According to r2SCAN molecular dynamics, the recoil ejection of OH from the surface of rearranged form of amorphous HfO2 with F, then modified (added HF: 0.8 per nm²) (kick along the outward normal to the group OH as a whole, which has 2 O-Hf bonds to the surface and whose O lies 2.52 Å below the highest atom, 1.19 nm² cell at 0 K, one trajectory after a recoil of 11.13 eV) (remark: a learned potential made the glass) has an upward displacement of the OH after 50.85 fs of 3.51 Å and an upward displacement of the OH after 64.22 fs of 4.03 Å.